Q: What does r²SCAN give for a neutral N-site vacancy (next to 6 Zr) in Zr₃YN₄ [Pm-3m, No. 221] (calculated in a cell of 32 atoms)?
A: The electronic DOS in a window of about ±0.4 eV centered on the Fermi energy is 0.306 states/eV per atom.

Q: What does GGA-PBEsol give for a neutral In-site vacancy (6-fold site) in In₃Cu₂ [P-3m1, No. 164] (calculated in a cell of 30 atoms)?
A: The electronic DOS in a window of about ±0.4 eV centered on the Fermi energy is 0.354 states/eV per atom.

Task: estimate the WC result for GaAlPt₃Ag [Pmc2₁, No. 26].
Answer: electronic DOS in a window of about ±0.4 eV centered on the Fermi energy 0.321 states/eV per atom

Task: estimate the HSE result for a neutral Fe-site vacancy in Zn₂NiFe [P4mm, No. 99] (calculated in a cell of 32 atoms).
Answer: electronic DOS in a window of about ±0.4 eV centered on the Fermi energy 0.261 states/eV per atom, degree of spin polarisation around E_F -22.32 %, total magnetic moment per cell 25.26 μ_B and maximum atom-resolved spin moment 3.270 μ_B